Calculated properties

tetragonal CoMn3 (#123) was studied in r²SCAN, where its formation energy equals -0.10 eV per atom.
W3Ni3SiP2 (P-62m) was studied in r²SCAN, where its formation energy equals -0.34 eV per atom.
monoclinic BaMg2Te3 (#12) was studied in r²SCAN, where its formation energy equals -1.33 eV per atom.
Within r2SCAN+rVV10, orthorhombic As3Cu2SrTa (#17) is found to have a formation energy of -0.55 eV per atom.
SrYAlTiO6 (P21) was studied in r²SCAN, where its formation energy equals -3.52 eV per atom.
Within r²SCAN, Mo3Ag2Si5 (Pmmn) is found to have a formation energy of -0.30 eV per atom.
monoclinic F6Hg2Mn (#14) was studied in r2SCAN+U+rVV10, where its formation energy equals -2.06 eV per atom.
ScGaTe2Se (P63/mmc) was studied in r2SCAN+rVV10, where its formation energy equals -0.83 eV per atom.
WBi (Cmce) was studied in r2SCAN+rVV10, where its formation energy equals 0.08 eV per atom.
Within r²SCAN, rhombohedral Au2CaMo4 (#160) is found to have a formation energy of -0.03 eV per atom.
LaW2N3 (P4/mmm) was studied in r²SCAN, where its formation energy equals -0.90 eV per atom.
trigonal AsKO6Te (#149) was studied in r2SCAN+rVV10, where its formation energy equals -1.46 eV per atom.
Within r2SCAN+rVV10, trigonal NiSn2Te3 (#164) is found to have a formation energy of -0.15 eV per atom.
Within r2SCAN+rVV10, monoclinic ordered NiHf0.5Zr0.5S3 (#12) (non-spin-polarized) is found to have a formation energy of -1.08 eV per atom.
Within r2SCAN+rVV10, monoclinic AlMoO7P (#4) is found to have a formation energy of -2.50 eV per atom.
monoclinic O2SrY (#11) was studied in r²SCAN, where its formation energy equals -3.10 eV per atom.